Calculated properties

Compound & Symmetry & Functional & Remark & Largest spin moment on one atom [μB] \\
\hline
Ba$_{2}$MnO$_{4}$ & I4/mmm & HSE06 & not the ground state & 2.766 \\
Ti$_{2}$VO$_{6}$ & P4$_{2}$/mnm & PBEsol & - & 0.713 \\